PET-OMat-S (machine-learned potential) gives CuCo2CrO4 (C2/m, monoclinic) (+0.8% biaxial strain parallel to (001)) an energy relative to the unstrained cell of 1.122 meV/atom and a mean in-plane stress, positive in tension of 2.260 GPa.
optPBE-vdW gives Sn4S2Se5Te (P3m1, trigonal) a volume of 27.7 Å³ per atom.
DFT-PBEsol gives Nb4O5 (P4_2/nmc, tetragonal) a density of states within about 0.4 eV of the Fermi level of 0.311 states/eV per atom.
DFT-PBEsol gives Co2PtGa3 (P4/mmm) a formation energy of -0.39 eV per atom.